- In2Sc2Y4SN7 (I4mm, #107), mid pair: r²SCAN+rVV10 (remark: doubtful) interaction energy of the pair (negative for attraction) 1.003 eV
- W4PS5Se2 (P3m1, #156), closely spaced impurity pair: PET-OMAD-S+D3(BJ) (machine-learned potential) interaction energy of the pair (negative for attraction) 0.217 eV
- Mg4Ge4SN7 (P1, #1), closely spaced impurity pair: PET-OMAD-S (machine-learned potential) interaction energy of the pair (negative for attraction) 1.496 eV
- Si8Ge7S (Cm, #8), closely spaced impurity pair: GFN1-xTB (tight binding) (remark: doubtful: the reference from which the result counts may be unsound) interaction energy of the pair (negative for attraction) 0.640 eV
- InGa7As7Se (P1), far pair: DFT (PBEsol) interaction energy of the pair (negative for attraction) 0.120 eV
- Sn6Hf2PS15 (Cm, #8), closely spaced impurity pair: AM05 (remark: doubtful: it includes the strain energy of another functional's geometry) interaction energy of the pair (negative for attraction) -0.568 eV
- GeSn3PO7 (P1), close pair: DFT (PBEsol) (remark: doubtful: it includes the strain energy of another functional's geometry) interaction energy of the pair (negative for attraction) -2.301 eV
- In7Sb7S7P2Te12 (P1, #1), closely spaced impurity pair: r²SCAN+D3(BJ) (remark: doubtful: the cells may differ in a second way, such as a distortion that only some of them made, so their differences needn't come from the stated change) interaction energy of the pair (negative for attraction) 0.423 eV
- HgGa7As8 (Cm, #8), closely spaced impurity pair: DFT (PBEsol) (remark: doubtful: it includes the strain energy of another functional's geometry) interaction energy of the pair (negative for attraction) 0.116 eV
- Sc9Al6C2N13 (Cm), far pair: DFT (PBEsol) (remark: doubtful: the reference from which the result counts may be unsound) interaction energy of the pair (negative for attraction) -0.060 eV
- MnFe3Co2Ni10 (Pmm2), far pair: DFT-LDA (remark: doubtful: it includes the strain energy of another functional's geometry) interaction energy of the pair (negative for attraction) -0.103 eV
- ordered Zn8GaSe1.5S3Te4.5 (P1, #1), mid pair: DFT (r2SCAN) (remark: doubtful: it includes the strain energy of another functional's geometry) interaction energy of the pair (negative for attraction) -0.397 eV
- AlGe10Si (P1, #1), far configuration: optB88-vdW (remark: doubtful: it includes the strain energy of another functional's geometry) interaction energy of the pair (negative for attraction) 0.136 eV
- ZnLi7Si4 (Cm, #8), mid pair: DFT (PBEsol) (remark: doubtful) interaction energy of the pair (negative for attraction) 0.083 eV
- NbTaY2O7N (P1, #1), mid pair: CHGNet 0.3.0 (machine-learned potential) interaction energy of the pair (negative for attraction) 0.181 eV
- Si7P (Amm2, #38), mid pair: PW91 interaction energy of the pair (negative for attraction) 0.087 eV